First-principles data

HSE06 gives Si2N2O in Cmc21 (-1% biaxial strain in the (010) plane) a calculated minimum vertical band gap of 6.759 eV. HSE06@PBE predicts that rhombohedral B2MgO6Zr in R-3 has a calculated minimum vertical band gap of 6.609 eV. HSE06@PBE predicts that rhombohedral GeO6SnZn2 in R3 ((0001) biaxial strain, ε = -1.5%) has a calculated minimum vertical band gap of 2.998 eV. LDA predicts that monoclinic Ge2N4Si in P21/m ((001) biaxial strain, ε = +1.5%) has a calculated minimum vertical band gap of 3.380 eV. PBE predicts that a sheet of MoS3 (+0.75% uniaxial strain along a shortest lattice vector) (remark: doubtful: the cells may differ in a second way, such as a distortion that only some of them made, so their differences needn't come from the stated change) has a calculated minimum vertical band gap of 1.327 eV. HSE06@PBE gives tetragonal AlGaO6W in P-421m a calculated minimum vertical band gap of 3.231 eV. LDA (VWN) gives 1T-SSeSn a calculated minimum vertical band gap of 1.006 eV. PBE+D4 gives a two-dimensional structure of antimony tritelluride (-1% equibiaxial in-plane strain) a calculated minimum vertical band gap of 1.002 eV.